Calculated properties

Crystal, Case, Functional, Remark, Result
bare anatase TiO2(101) slab, "ordered monolayer of the phosphonic acid C10H6F17O3P (R-PO(OH)2 → RPO3H* + H*, R = 1H,1H,2H,2H-perfluorodecyl, H* on a surface anion), coverage 2.58 molecules nm⁻², 1 per surface cell", r²SCAN+rVV10 on rev-vdW-DF2 geometries, not checked against measurements, "reaction energy per molecule (from the uncoated surface and the gas, negative if favourable) -3.28 eV"
clean Mo(110), "ordered monolayer of the amine C18H39N (R-NH2 → RNH2*, R = octadecyl), coverage 4.77 molecules nm⁻², 1 per surface cell", BEEF-vdW on rev-vdW-DF2 geometries, not checked against measurements, "reaction energy per molecule (from the uncoated surface and the gas, negative if favourable) -1.97 eV; work function of the uncoated surface 4.79 eV"
clean Cu(111), "ordered monolayer of the amine C4H11N (R-NH2 → RNH2*, R = butyl), coverage 3.64 molecules nm⁻², 1 per surface cell", rev-vdW-DF2, not checked against measurements, "reaction energy per molecule (from the uncoated surface and the gas, negative if favourable) -0.87 eV; reaction energy per area (from the uncoated surface and the gas, negative if favourable) -3.2 eV/nm²; work function of the uncoated surface 5.07 eV"
bare monoclinic WO3(001), "ordered monolayer of the carboxylic acid C13H26O2 (R-COOH → RCOO* + H*, R = dodecyl, H* on a surface anion), 1.84 molecules per nm², 1 per cell", BEEF-vdW on rev-vdW-DF2 geometries, "not checked against measurements; protons moved, so the layer isn't quite the equation's product", "reaction energy per molecule (from the uncoated surface and the gas, negative if favourable) -1.60 eV"
clean Co(0001), "ordered monolayer of the phosphonic acid C11H23O3P (R-PO(OH)2 → RPO3H* + ½ H2, R = undec-10-enyl), coverage 3.17 molecules nm⁻², 1 per surface cell", rev-vdW-DF2, not checked against measurements, "reaction energy per molecule (from the uncoated surface and the gas, negative if favourable) -2.47 eV; reaction energy per area (from the uncoated surface and the gas, negative if favourable) -7.8 eV/nm²; work function of the uncoated surface 5.22 eV"
bare monoclinic HfO2(-111), "ordered monolayer of the carboxylic acid C12H24O2 (R-COOH → RCOO* + H*, R = undecyl, H* on a surface anion), 2.29 molecules per nm², 1 per cell", optB88-vdW on rev-vdW-DF2 geometries, not checked against measurements, "reaction energy per molecule (from the uncoated surface and the gas, negative if favourable) -3.74 eV"
bare Cu2O(111) surface, "ordered monolayer of the amine C10H6F17N (R-NH2 → RNH2*, R = 1H,1H,2H,2H-perfluorodecyl), coverage 3.23 molecules nm⁻², 1 per surface cell", rev-vdW-DF2, not checked against measurements; a non-stoichiometric surface may be more stable; includes a rearrangement of the surface, "reaction energy per molecule (from the uncoated surface and the gas, negative if favourable) -2.30 eV; reaction energy per area (from the uncoated surface and the gas, negative if favourable) -7.4 eV/nm²"
bare Ag(111), "ordered monolayer of the phosphonic acid C18H39O3P (R-PO(OH)2 → RPO3H* + ½ H2, R = octadecyl), 3.97 molecules per nm², 2 per cell", BEEF-vdW on rev-vdW-DF2 geometries, not checked against measurements, "reaction energy per molecule (from the uncoated surface and the gas, negative if favourable) -1.76 eV; work function of the uncoated surface 4.67 eV"
adsorbate-free α-Al2O3(0001), "ordered monolayer of the amine C8H19N (R-NH2 → RNH2*, R = octyl), coverage 3.41 molecules nm⁻², 2 per surface cell", BEEF-vdW on rev-vdW-DF2 geometries, not checked against measurements, "reaction energy per molecule (from the uncoated surface and the gas, negative if favourable) -1.93 eV"
(101) surface of α-cristobalite SiO2 with a single-silanol density of 4.9 nm⁻², "ordered monolayer of the aminosilane C11H19NSi (O-H* + R-SiMe2(NMe2) → O-SiMe2R* + HNMe2, R = benzyl), coverage 2.45 molecules nm⁻², 2 per surface cell", rev-vdW-DF2, not checked against measurements, "reaction energy per molecule (from the uncoated surface and the gas, negative if favourable) -1.09 eV; reaction energy per area (from the uncoated surface and the gas, negative if favourable) -2.7 eV/nm²"
clean Ru(0001), "ordered monolayer of the thiol C10H5F17S (R-SH → RS* + ½ H2, R = 1H,1H,2H,2H-perfluorodecyl), coverage 2.27 molecules nm⁻², 1 per surface cell", rev-vdW-DF2, not checked against measurements, "reaction energy per molecule (from the uncoated surface and the gas, negative if favourable) -2.81 eV; reaction energy per area (from the uncoated surface and the gas, negative if favourable) -6.4 eV/nm²; work function of the uncoated surface 5.34 eV"
bare Au(111), "ordered monolayer of the carboxylic acid C9H18O2 (R-COOH → RCOO* + ½ H2, R = octyl), 5.49 molecules per nm², 2 per cell", r²SCAN+rVV10 on rev-vdW-DF2 geometries, not checked against measurements; without the herringbone reconstruction, "reaction energy per molecule (from the uncoated surface and the gas, negative if favourable) -0.51 eV; work function of the uncoated surface 5.28 eV"